[r2SCAN+rVV10] CH4/α-cristobalite SiO2(101), single-silanol density 4.9 nm⁻², molecular adsorbate, areal density 0.61 nm⁻²: shortest nonbonded distance from adsorbate C to surface H = 2.61 Å, largest change in C-H bond length on adsorption = 0.002 Å